DFT results

Pt3Ag5 in R-3m was studied in the bands' velocities (r2SCAN, with PBEsol's spin-orbit correction), where its r2SCAN plasma energy including any spin-orbit correction equals 4.92 eV. Within the bands' velocities (r2SCAN, with PBEsol's spin-orbit correction), Re2C in R3m (spin-orbit: if heavy) is found to have a r2SCAN plasma energy including any spin-orbit correction of 5.81 eV. Within the bands' velocities (r2SCAN, with PBEsol's spin-orbit correction), HfTi2N in Cmmm is found to have a r2SCAN plasma energy including any spin-orbit correction of 3.55 eV. HfAu3 in Pmmn was studied in the bands' velocities (r2SCAN, with PBEsol's spin-orbit correction), where its r2SCAN plasma energy including any spin-orbit correction equals 4.54 eV. Within the bands' velocities (r2SCAN, with PBEsol's spin-orbit correction), La5GeTe4 in I4/m is found to have a r2SCAN plasma energy including any spin-orbit correction of 3.83 eV. Within the bands' velocities (r2SCAN, with PBEsol's spin-orbit correction), Y3Te2Se2 in C2/m is found to have a r2SCAN plasma energy including any spin-orbit correction of 3.02 eV. Within the bands' velocities (r2SCAN, with PBEsol's spin-orbit correction), AlB2-type TaB2 in P6/mmm is found to have a r2SCAN plasma energy including any spin-orbit correction of 9.09 eV. Within the bands' velocities (r2SCAN, with PBEsol's spin-orbit correction), ZrW7 in Im-3m is found to have a r2SCAN plasma energy including any spin-orbit correction of 6.16 eV.